Calculated properties

Li2ClF(110) [P4/mmm, no. 123], slab thickness = 21.2 Å / DFT-LDA (remark: doubtful: the cells may differ in a second way, such as a distortion that only some of them made, so their differences needn't come from the stated change) / calculated band gap 6.25 eV